Calculated properties

## GeSi5 [P2/m]
r2SCAN meta-GGA results
volume per atom: 20.5 Å3/atom

## Ge, (111) face, 16.6-Å-thick slab passivated with hydrogen
DFT-LDA results
surface energy referenced to the bulk and molecular H2: 0.168 J/m²